Simulation summary

We ran HISS on substitutional N on the Si site (NSi) in zinc-blende Si₀.₅Ge₀.₅ (No. 216) (an ordered alloy, net spin 0 μB at charge +1 and 1 μB at charge 0) (remark: this method missed its lab check) and found that its ε(+/0) − E_v is 0.79 eV and its E_c − ε(+/0) is 0.56 eV.
When amorphous Al₂O₃ with one added Rh atom (mean over cells' lowest sites) is calculated with HSE06 on r2SCAN geometries (remark: not checked against measurements; a learned potential made the glass), the ε(3+/2+) − E_v is 1.26 eV, the ε(2+/+) − E_v is 2.26 eV, the ε(+/0) − E_v is 3.42 eV and the ε(0/−) − E_v is 3.85 eV.
We ran DD-r2SCAN on Ru on In's site in bixbyite In2O3 (Ia-3) (in its lowest form at each charge) (remark: a doubtful electronic state; not checked against measurements) and found that its ε(+/0) − E_v is 2.96 eV, its pressure derivative of the (+1/0) level position above the valence-band maximum is 4 meV/GPa and its linear pressure coefficient of E_CBM − ε(+1/0) is 32 meV/GPa.
When interstitial C in wurtzite AlN (P63mc) is calculated with DFT-HSE06 (remark: a lower state may be missing; the host's gap may be too narrow; this method missed its lab check), the ε(4+/2+) − E_v is 0.71 eV, the E_c − ε(4+/2+) is 4.88 eV, the ε(2+/+) − E_v is 2.09 eV, the E_c − ε(2+/+) is 3.51 eV, the ε(+/0) − E_v is 2.85 eV and the E_c − ε(+/0) is 2.75 eV.